Task: estimate the an optimally tuned hybrid (PBE-based, with a spin-orbit correction) result for TiGe2O6 (P42/mnm).
Answer: min. direct gap minus E_g (optimally tuned hybrid DFT) 0.00 eV

Task: estimate the an optimally tuned hybrid (PBE-based, with a spin-orbit correction) result for LiCuTe (F-43m).
Answer: min. direct gap minus E_g (optimally tuned hybrid DFT) 0.00 eV

Q: What does an optimally tuned hybrid (PBE-based) give for Li2BeO2 (Pna21)?
A: The min. direct gap minus E_g (optimally tuned hybrid DFT) is 0.00 eV, the tuned fraction of short-range exact exchange is 34.8 % and the spread of the WF selected for tuning is 0.90 Å².

Q: What does an optimally tuned hybrid (PBE-based, with a spin-orbit correction) give for CsCu2PaSe4 (C2/m)?
A: The min. direct gap minus E_g (optimally tuned hybrid DFT) is 0.34 eV.

Q: What does an optimally tuned hybrid (PBE-based, with a spin-orbit correction) give for 15R-zinc sulfide (R3m)?
A: The min. direct gap minus E_g (optimally tuned hybrid DFT) is 0.00 eV.

Task: estimate the an optimally tuned hybrid (PBE-based, with a spin-orbit correction) result for LiLu3Cu2S6 (P31m).
Answer: min. direct gap minus E_g (optimally tuned hybrid DFT) 0.59 eV

Task: estimate the an optimally tuned hybrid (PBE-based, with a spin-orbit correction) result for MgIn2SiN4 (Pmn21).
Answer: min. direct gap minus E_g (optimally tuned hybrid DFT) 0.20 eV

Q: What does an optimally tuned hybrid (PBE-based, with a spin-orbit correction) give for BiMg2TaO6 (R3)?
A: The min. direct gap minus E_g (optimally tuned hybrid DFT) is 0.16 eV.

Task: estimate the an optimally tuned hybrid (PBE-based, with a spin-orbit correction) result for indium germanate (P21/c).
Answer: min. direct gap minus E_g (optimally tuned hybrid DFT) 0.04 eV

Q: What does an optimally tuned hybrid (PBE-based, with a spin-orbit correction) give for Zn9Ge8Ta2O30 (R3)?
A: The min. direct gap minus E_g (optimally tuned hybrid DFT) is 0.06 eV.

Task: estimate the an optimally tuned hybrid (PBE-based, with a spin-orbit correction) result for Ca6Cd2As2S5 (R-3m).
Answer: min. direct gap minus E_g (optimally tuned hybrid DFT) 0.58 eV

Q: What does an optimally tuned hybrid (PBE-based, with a spin-orbit correction) give for Al4PS2Br5 (Cmc21)?
A: The min. direct gap minus E_g (optimally tuned hybrid DFT) is 0.15 eV.